Computed values

Li2PbGeS4 in I-42m
functional: DFT-LDA
volume per atom: 19.6 A^3/atom

orthorhombic GaAl3PAs3 in Amm2, #38, +1.5% (001) biaxial strain
functional: PET-OMat-S (machine-learned potential)
strain energy: 3.461 meV/atom
average in-plane stress (tensile positive): 1.589 GPa

tetragonal ordered Zn0.5Cd0.5Se in P-4m2, #115
functional: PET-OMAD-S+D3(BJ) (machine-learned potential)
κl,avg (300 K): 6.445 W/(m K)
phonon thermal conductivity κph in the plane normal to c at 300 K: 6.611 W/(m K)
lattice contribution to the c-axis thermal conductivity at 300 K: 6.112 W/(m K)
isotopically pure lattice thermal conductivity κ_pure at 300 K, averaged over x, y and z: 6.597 W/(m K)

trigonal ScGaAlN3 in P3m1, #156, -1% [1-100] uniaxial strain
functional: DFT-LDA
calculated E_gap: 1.18 eV

HfZr2PbO8 in I-42m, at 2.5 GPa
functional: r2SCAN meta-GGA
lattice parameter a: 5.119 Å
cell parameter along the c axis: 10.55 Å
density ρ: 8.362 g/cm^3
average nearest-neighbor distance: 2.077 Å
shortest O–neighbor distance in the first coordination shell: 2.074 Å
longest O bond length in the first coordination shell: 2.103 Å

cubic La3AlO in Pm-3m, #221, +3.38% shear deformation between [110] and [001]
functional: PBEsol+D3(BJ)
DOS near EF (about ±0.2 eV): 0.612 states/eV per atom
strain energy: 2.854 meV/atom
tangential stress: 1.202 GPa

NbAl7 in Fm-3m
functional: rSCAN
volume per atom: 16.0 A^3/atom

orthorhombic Ga3BNP3 in Amm2, #38
functional: PET-OMAD-S (machine-learned potential)
remark: without LO-TO splitting
maximum zone-center phonon frequency (no LO-TO splitting): 720 cm⁻¹

NaMoCl6 in R-3, +2% uniaxial strain along [0001]
functional: OFR2
DOS near EF (about ±0.2 eV): 0.648 states/eV per atom
spin polarisation of the electronic states near the Fermi level: 99.99 %
largest single-site spin moment (m_max): 0.893 μB
strain energy: 0.165 meV/atom
tension-positive uniaxial stress: 0.506 GPa

orthorhombic Ta3HfC4 in Pmmm, #47
functional: DFT (PBEsol)
lowest optical-branch frequency at the BZ center (negative for an imaginary mode): 93.76 cm⁻¹
electron-phonon coupling constant λ: 0.674
conduction-electron mean free path at 300 K: 5.183 nm

In3BN2P2 in P3m1
functional: DFT (PBEsol)
volume per atom: 16.8 A^3/atom

trigonal BaMgSbH in P3m1, #156
functional: mBEEF
hole conductivity effective mass (directional harmonic mean): 0.678 m₀

trigonal TlCdPCl6 in P312, #149
functional: HSE06 hybrid DFT
calculated min. direct gap: 3.576 eV

BaSnF6 in Fm-3m, +1.6% biaxial strain in the (001) plane, other dimensions held
functional: HSE06 hybrid DFT
lowest optical-branch frequency at the BZ center (negative for an imaginary mode): 42.53 cm⁻¹

trigonal SrSbPO6 in P312, #149
functional: SevenNet-0 (machine-learned potential)
volume per atom: 13.1 A^3/atom

triclinic GePb2Si2C4Sn in P1, #1
functional: HSE06 hybrid DFT
volume per atom: 16.0 A^3/atom

K4CdBi2 in R-3m
functional: DFT (PBEsol)
C33: 27.59 GPa
C44: 2.81 GPa
Poisson's ratio (Voigt–Reuss–Hill average): 0.301
vL (polycrystal): 2.318 km/s
aggregate shear-wave velocity VS: 1.236 km/s
ΘD (elastic): 114.9 K

fcc platinum, biaxially strained by +1% in the (110) plane, cell otherwise fixed
functional: GFN1-xTB (tight binding)
strain energy: 4.352 meV/atom
average in-plane stress (tensile positive): 3.508 GPa

orthorhombic ordered CaSe0.25Te0.75 in Cmmm, #65
functional: GAM
calculated min. direct gap: 1.688 eV

monoclinic ordered Mo0.25W0.75C in Cm, #8
functional: DFT (PBEsol)
B0: 230 GPa

MgZnO2 in R3m, -3% uniaxial strain along [11-20]
functional: rigid-ion Morse (force field)
volume per atom: 11.8 A^3/atom

RuNiCuAl3 in Amm2
functional: DFT (PBEsol)
DOS near EF (about ±0.2 eV): 0.526 states/eV per atom
Voigt–Reuss–Hill shear modulus: 68.53 GPa
Hill-averaged Young's modulus: 178.9 GPa
directionally averaged bare plasma frequency: 4.400 eV
direction-averaged ρλ: 10.96 10⁻¹⁶ Ω m²
Poisson's ratio (Voigt–Reuss–Hill average): 0.305

epsilon-molybdic anhydride, -0.75% [001] uniaxial strain
functional: rVV10
lowest optical-branch frequency at the BZ center (negative for an imaginary mode): 93.53 cm⁻¹

HfNbCN in R3m
functional: HSE06 hybrid DFT
calculated E_gap: 0.00 eV